Task: estimate the rev-vdW-DF2 result for K3TaSe3S [Cm, no. 8].
Answer: cell volume per atom 32.3 Å³ per atom

Q: What does AM05 give for Mg2TiSn [P4/mmm, no. 123]?
A: The N(E) within ~0.2 eV of EF is 0.621 states/eV per atom and the average vF is 3.756 10⁵ m/s.

Task: estimate the HSEsol result for B2 RuAl [Pm-3m] (+3% shear strain between [001] and [110]).
Answer: N(E) within ~0.2 eV of EF 0.610 states/eV per atom, average vF 6.884 10⁵ m/s, ΔE vs. the undeformed cell 5.104 meV atom⁻¹ and shear stress σs 4.225 GPa

Q: What does GGA-PBEsol give for Ag2SiTe3 [P2_1/c, no. 14]?
A: The CBM effective mass is 0.49 m0.

Task: estimate the PBEsol+DMFT result for Ru2Pt [R32].
Answer: largest long-lived d-shell local moment in the paramagnetic state 0.171 Bohr magnetons, maximum short-time (τ = 0) d-shell moment 1.603 Bohr magnetons and effective mass enhancement 1.184

Q: What does HISS give for Ti2Ni3Pd3 [C222]?
A: The N(E) within ~0.4 eV of EF is 0.347 states/eV per atom and the maximum zone-centre phonon frequency ω_max of the modelled cell is 261.5 cm⁻¹.

Q: What does DFT-LDA give for Au2SbSn [Pm, no. 6] (remark: doubtful: it includes the strain energy of another functional's geometry)?
A: The formation enthalpy is -0.13 eV atom⁻¹.

Task: estimate the GGA-PBEsol result for SrMg6Al2 [P4/mmm, no. 123].
Answer: N(E) within ~0.2 eV of EF 0.390 states/eV per atom, shear modulus (VRH average) 21.34 GPa, polycrystalline Young's modulus (Hill) 54.22 GPa, C11 65.00 GPa, C12 19.45 GPa and C13 34.02 GPa